Simulation summary

HfVSe4, two-dimensional crystal, biaxially strained in plane by +1%; GGA-PBEsol; net magnetization: 0.2 Bohr magnetons per atom
Co2PtNi2 (R-3m, rhombohedral); GGA-PBE; net magnetization: 1.0 Bohr magnetons per atom
LaPrCF (R3m, rhombohedral); DFT-LDA; net magnetization: 0.5 Bohr magnetons per atom
gamma-Ni, 12 GPa; GGA-PBEsol; net magnetization: 0.6 Bohr magnetons per atom; vs experimental value: Ni (fcc, Fm-3m) at ambient pressure: saturation moment per atom = 0.61 μB (0 K)